Calculated properties

Q: What does a calculation of the electrons' pair interaction (RPA screening on LDA's bands) give for LaMgNi4 (space group F-43m, No. 216)?
A: The Coulomb parameter μ is 0.49.